PBEsol run on Al2Sc (space group Fd-3m, cubic), antisite mixing between the sublattices, S_LRO = 0.76, versus 1 for the ordered crystal and 0 for random site occupancy finished: shortest distance from Sc to the nearest Sc = 2.68 Å, shortest distance from Sc to the nearest Al = 2.68 Å, shortest distance from Al to the nearest Al = 2.49 Å